- α-cristobalite SiO2(101) with 4.9 single silanols per nm², Co atom (in C8H17CoN2; bonded to 2 N, and to 2 O of the surface) of the adsorbed product of the step O-H* + Co(iPr-amd)2 → O-Co(iPr-amd)* + HiPr-amd (iPr-amd = N,N'-diisopropylacetamidinato), coverage 0.61 per nm²: r2SCAN on r2SCAN+rVV10 geometries (remark: the product may have lower forms) Co Bader charge (ground state) 1.23 e, spin magnetic moment localised on the cobalt site in the ground state (GS) 2.63 μ_B
- pristine cobalt (0001) substrate, surface Co atom (bonded to 9 Co, and to N of the adsorbate; 0.2 Å above the adsorbate-free surface's top heavy atom) beside intact adsorbed N2, at a coverage of 1.19/nm²: r2SCAN on r2SCAN+rVV10 geometries Co Bader charge (ground state) 0.11 e, atoms-in-molecules (AIM) charge on Co with the core vacancy present and its charge counted 0.03 e, spin magnetic moment localised on the cobalt site in the ground state (GS) 1.49 μ_B, site-resolved Co spin moment after core-hole creation 0.40 μ_B
- bare CoSi2(111), ending in a Si-Co-Si trilayer, surface Co atom (bonded to 7 Si, and to In of the adsorbate; 0.6 Å below the adsorbate-free surface's top heavy atom) beside intact adsorbed InMe3, coverage 0.91 per nm²: r2SCAN on r2SCAN+rVV10 geometries (remark: at best metastable, as a reacted form is lower) Co Bader charge (ground state) -1.18 e, atoms-in-molecules (AIM) charge on Co with the core vacancy present and its charge counted -0.87 e
- CHf in Fm-3m, vacancy-mediated cobalt diffusion, replacing hafnium, with a hafnium-site vacancy as its partner: r²SCAN net atomic charge of Co from Bader analysis, lowest-energy state 0.75 e, μ(Co) in the lowest-energy state 0 μ_B, relaxation volume in the lowest-energy state -5.0 Å^3, d_min(Co-C) in the lowest-energy configuration 2.05 Å
- interstitial Co atom in low-density a-SiO2, q = +1, cell-to-cell mean: r²SCAN (remark: the glass is a bond-switching model) Bader charge of cobalt (Co) at the beginning of the diffusion hop 0.81 e, initial-state total magnetic moment for migration 2 μ_B, minimum Co–neighbour separation at the beginning of the migration path 2.04 Å, strain energy of the glass in the initial state of migration 0.54 eV
- bare AlN(10-10), Co atom (in C12H10Co2O6; bonded to 5 C, and to Al of the surface) of reacted dicobalt hexacarbonyl tert-butylacetylene (rearranged), coverage 0.59 per nm²: r2SCAN on r2SCAN+rVV10 geometries (remark: other products may be lower) Co Bader charge (ground state) 0.22 e
- an extra Co atom in amorphous Hf2Si2O5N2, charge +3, mean over cells' lowest sites: r²SCAN (remark: a learned potential made the glass; charge or spin leaves the guest in some cells) Bader charge on the Co atom 1.37 e, net spin magnetization 1 μ_B
- Os in P63/mmc, Co_Os at the (0001) I2 stacking fault: r²SCAN Q_Bader(Co), site nearest the fault plane 0.31 e, nearest-neighbor distance of Co on the site nearest the fault plane 2.657 Å, QTAIM charge of Co at a site remote from the fault 0.28 e, shortest bond length of Co in the bulk-like region away from the fault 2.66 Å, relaxation volume far from the fault -2.7 Å^3